DFT-HSE06 gives tetragonal AuPSr (I-4m2) a DOS within ~0.2 eV of EF of 0.090 states/eV per atom, a Hill shear modulus of 33.57 GPa, a VRH Young's modulus of 86.79 GPa, a C11 of 124.1 GPa, a C12 of 34.10 GPa and a C13 of 41.42 GPa. LDA (VWN) predicts that tetragonal Fe4Ga5Ni (P4/mmm) has a DOS within ~0.2 eV of EF of 0.971 states/eV per atom, a spin polarization near the Fermi level of -56.95 % and a max. atomic spin moment ms of 0.775 μB. DFT-HSE06 gives hexagonal HfN2SiZr4 (P-6m2) (+2.4% biaxial strain in the (0001) plane, other dimensions held) a DOS within ~0.2 eV of EF of 0.542 states/eV per atom. DFT-PBEsol gives Y2IrCu3 (R-3m) (on the lattice of Y2IrNi3) a DOS within ~0.2 eV of EF of 0.603 states/eV per atom. DFT-r2SCAN gives tetragonal AuInSb (I4mm) a DOS within ~0.2 eV of EF of 0.449 states/eV per atom and an average vF of 8.582 10⁵ m/s. WC predicts that orthorhombic Nb5PdTaTi (Immm) has a DOS within ~0.2 eV of EF of 1.312 states/eV per atom. DFT-r2SCAN gives rhombohedral Ag2InLa4Rh (R-3m) (+2% biaxial strain in the (0001) plane) a DOS within ~0.2 eV of EF of 0.725 states/eV per atom, an energy difference ΔE with respect to the unstrained lattice of 6.022 meV per atom and a mean in-plane stress (negative in compression) of 1.748 GPa. DFT-HSE06 predicts that BaCoRh4P2 (Immm) has a DOS within ~0.2 eV of EF of 0.249 states/eV per atom. TPSS gives cubic F6InV (Fm-3m) (on the lattice of LuVF6) (remark: doubtful: the average over energy may be far from the value at the Fermi level itself, and can even change the other way) a DOS within ~0.2 eV of EF of 1.017 states/eV per atom. MS-B86bl gives tetragonal CdPb3Se4 (P4/mmm) (-4.5% uniaxial strain along [110]) a DOS within ~0.2 eV of EF of 0.030 states/eV per atom. MS0 predicts that rock-salt InAs (Fm-3m) has a DOS within ~0.2 eV of EF of 0.547 states/eV per atom and an average vF of 8.728 10⁵ m/s. DFT-PBEsol predicts that TaN (P63/mmc) has a DOS within ~0.2 eV of EF of 0.466 states/eV per atom. DFT-PBEsol gives YReFe4 (F-43m) (remark: doubtful: two programs disagree under PBEsol) a DOS within ~0.2 eV of EF of 1.427 states/eV per atom, a spin polarization near the Fermi level of 17.40 % and a max. atomic spin moment ms of 1.813 μB. DFT-PBEsol gives orthorhombic nickel disulfide (NiS2) (Pnnm) a DOS within ~0.2 eV of EF of 0.743 states/eV per atom, a Hill shear modulus of 40.34 GPa, a VRH Young's modulus of 109.3 GPa, an isotropic Poisson ratio (VRH) of 0.355, a vL (polycrystal) of 6.162 km s⁻¹ and a transverse sound velocity vt of the polycrystalline aggregate of 2.924 km s⁻¹. DFT-PBEsol gives monoclinic Al6Nb (C2/m) (-1.6% uniaxial strain along [001]) a DOS within ~0.2 eV of EF of 0.496 states/eV per atom, an energy difference ΔE with respect to the unstrained lattice of 2.285 meV per atom and a σ (uniaxial, tension positive) of -2.626 GPa. DFT-HSE06 predicts that Ta2PdSb3 (P-4m2) has a DOS within ~0.2 eV of EF of 0.431 states/eV per atom. DFT-HSE06 predicts that tetragonal PbSe5Zn4 (I4/mmm) has a DOS within ~0.2 eV of EF of 0.090 states/eV per atom. DFT-r2SCAN gives rhombohedral AgCu2Sn4 (R-3m) a DOS within ~0.2 eV of EF of 0.378 states/eV per atom. DFT-PBEsol gives Sc2TeS (R3m) (+1% biaxial strain in the (10-10) plane) (remark: doubtful: the k-mesh, or the interpolation on it, may be too coarse) a DOS within ~0.2 eV of EF of 0.218 states/eV per atom and an average vF of 2.913 10⁵ m/s. DFT-r2SCAN predicts that tetragonal InSb2Zn2 (I4/mmm) has a DOS within ~0.2 eV of EF of 0.304 states/eV per atom. BLYP predicts that rhombohedral GaIn4Sb5 (R-3m) has a DOS within ~0.2 eV of EF of 0.606 states/eV per atom. DFT-PBEsol predicts that hexagonal CoLa (P6_3/mmc) (+1% biaxial strain in the (0001) plane, other dimensions held) has a DOS within ~0.2 eV of EF of 0.682 states/eV per atom, an average vF of 3.755 10⁵ m/s, a spin polarization near the Fermi level of 6.90 %, a max. atomic spin moment ms of 0.718 μB, a magnetocrystalline anisotropy energy (positive for an easy axis) of -0.266 meV per atom and a uniaxial magnetocrystalline anisotropy constant Ku (positive for easy axis) of -1.943 MJ/m³. DFT-PBEsol predicts that tetragonal CaCuOSe (P4/nmm) has a DOS within ~0.2 eV of EF of 0.842 states/eV per atom. DFT-PBEsol predicts that monoclinic CdHgS4Sn2 (P2/m) has a DOS within ~0.2 eV of EF of 0.174 states/eV per atom. DFT-r2SCAN gives hexagonal CoGe2Pt2Ru (P-6m2) a DOS within ~0.2 eV of EF of 0.821 states/eV per atom. BEEF-vdW gives orthorhombic Au3Cu2Ge (Cmmm) (on the lattice of Cu2Au3Sn) a DOS within ~0.2 eV of EF of 0.329 states/eV per atom. DFT-HSE06 gives Ni3AuSn2 (P6/mmm) (remark: doubtful) a DOS within ~0.2 eV of EF of 0.342 states/eV per atom. r2SCAN-L predicts that cubic Ni4UZn (F-43m) has a DOS within ~0.2 eV of EF of 1.098 states/eV per atom. optB88-vdW gives tetragonal Al3Cu2Ir2 (I4mm) a DOS within ~0.2 eV of EF of 0.224 states/eV per atom. DFT-HSE06 predicts that trigonal CoFe2 (P-3m1) (+1.2% biaxial strain in the (0001) plane) has a DOS within ~0.2 eV of EF of 0.317 states/eV per atom, a spin polarization near the Fermi level of -31.94 % and a max. atomic spin moment ms of 3.015 μB. DFT-r2SCAN predicts that IrPtAg3Al5 (P4mm) has a DOS within ~0.2 eV of EF of 0.275 states/eV per atom. WC gives rhombohedral Al2Hf5N3 (R-3m) a DOS within ~0.2 eV of EF of 0.330 states/eV per atom.